compound, symmetry, system, method, volume [Å3/atom]
InAl3N2As2, P3m1, -, r2SCAN meta-GGA, 17.4
TeSe2, C2/m, -1% uniaxial strain along [001], optPBE-vdW, 29.3
Li₂Ga₂SeTe₃, "C2, monoclinic", -, HSE06 hybrid DFT, 28.2
FrK₂I₂Cl, "Cm, monoclinic", -, DFT (PBEsol), 43.1